DFT results

Within PET-OMat-S (machine-learned potential), Mn2IrB2 in Cmmm is found to have a lowest optical phonon at the zone centre (negative if imaginary) of 140.1 cm⁻¹.

MgO₂ in Pa3̄, #205 (uniaxial strain ε = +3% along [001]) was studied in hybrid DFT (HSE06), where its lowest optical phonon at the zone centre (negative if imaginary) equals 220.8 cm⁻¹.